BiOBr/MoS2 van der Waals heterostructure; r2SCAN+rVV10; interfacial binding energy (E_b): 13.9 meV Å⁻²; interlayer spacing: 3.40 Å; dipole-induced potential step at the interface: -0.0752 eV
MgAl2Se4(0001) covered by ScAlN2(010) [wurtzite (10-10)]; r2SCAN+rVV10; work of separation per unit area: 0.478 J/m2; shortest nearest-neighbour distance across the interface: 3.18 Å; interfacial dipole shift: 0.00815 eV
GaAs0.125P0.625Sb0.25–GaAs0.8125Sb0.1875 heterointerface, (110) orientation, at the in-plane lattice constant of GaAs; HSE06+SOC; E_c(GaAs0.8125Sb0.1875) - E_c(GaAs0.125P0.625Sb0.25): -0.283 eV; E_v(GaAs0.125P0.625Sb0.25) - E_v(GaAs0.8125Sb0.1875): -0.223 eV; theoretical bandgap of GaAs0.125P0.625Sb0.25: 1.55 eV; theoretical bandgap of GaAs0.8125Sb0.1875: 1.04 eV
CsCuO(100) covered by LuNbO4(010); r2SCAN+rVV10; work of separation per unit area: 0.874 J/m2; shortest nearest-neighbour distance across the interface: 2.09 Å; interfacial dipole shift: 2.08 eV
TiSi2O6 in #15; DFT-r2SCAN; average volume per atom: 11.6 A^3/atom
Ag(001) on C-ended Ti3AlC(001) (antiperovskite structure); r2SCAN+rVV10; interface separation energy: 1.99 J/m2; effective work of adhesion min(W_sep, 2γ_metal): 1.99 J/m2; contact angle: 57.8 degrees; interfacial separation: 2.11 Å
CH on TiNBr; r2SCAN+rVV10 with HSE06 band edges (remark: unreliable, as it has next to no gap; this method failed a lab check: barrier for holes); E_v(TiNBr) - E_v(CH): -0.971 eV
Bi2SiO5(110) covered by GaP(110); r2SCAN+rVV10; work of separation per unit area: 1.26 J/m2; shortest nearest-neighbour distance across the interface: 1.88 Å; interfacial dipole shift: 1.90 eV
TmN(100) covered by Cu(111), fit 2; r2SCAN+rVV10; shortest nearest-neighbour distance across the interface: 2.05 Å; interfacial dipole shift: 2.10 eV
AlInP2(100) [zincblende (110)] on a CuInSe2(110) substrate; r2SCAN+rVV10 with HSE06 band edges; E_v(AlInP2) - E_v(CuInSe2): -0.388 eV; E_c(AlInP2) - E_c(CuInSe2): 1.06 eV
SnO2(110) covered by KO(110), fit 4; r2SCAN+rVV10; work of separation per unit area: 1.57 J/m2; shortest nearest-neighbour distance across the interface: 2.13 Å; interfacial dipole shift: -3.89 eV
Gd2O3(110) covered by GdGaO3(100); r2SCAN+rVV10; work of separation per unit area: 1.76 J/m2; shortest nearest-neighbour distance across the interface: 2.22 Å; interfacial dipole shift: 1.25 eV